Computed values

Q: What does DFT-r2SCAN give for the 16 non-hydroxyl O atoms (those within 4 Å of the defect) at an O vacancy holding two H (charge +2; as one H on metal and a hydroxyl; the missing O was bonded to 1 In and 2 Ga; nearest metals Ga at 1.7 Å, In at 2.2 Å, Ga at 2.5 Å, Zn at 3.0 Å and Ga at 3.5 Å) in amorphous InGaZnO4 of low density (5.53 g/cm³) (remark: not checked against measurements; a learned potential made the glass; without the cell's charged background, about 0.2 eV higher per unit of positive charge)?
A: The mean initial-state O 1s core-level shift (CLS) in binding energy vs. the same atoms without the defect is 0.13 eV.